Simulation summary

Calculations on tantalum(V) nitride (Ta3N5) [Cmcm, orthorhombic] (vacancy: N3) with r2SCAN, with the LDA for the positron, unrelaxed yield a positron lifetime with N3 missing of 202 ps.